First-principles data

Within RPBE, ScCuS2 [P3m1] (-2.4% uniaxial strain along [0001]) is found to have a strain energy E_s of 3.921 meV atom⁻¹ and a σ (uniaxial, tension positive) of -2.657 GPa. BrNbP [P-6m2, no. 187] (fixed NbPCl cell) was studied in PBE+D3(BJ), where its density of states within about 0.2 eV of the Fermi energy equals 0.371 states/eV per atom. Within MS2, Ge2TaZr [Pmm2, no. 25] (under 2.5 GPa pressure) is found to have a theoretical band gap E_g of 0.00 eV. Within PBEsol, Cd2S7SeZn6 [P3m1, no. 156] (under biaxial strain of -1.6% in the (0001) plane) is found to have a theoretical minimum direct energy gap of 1.184 eV.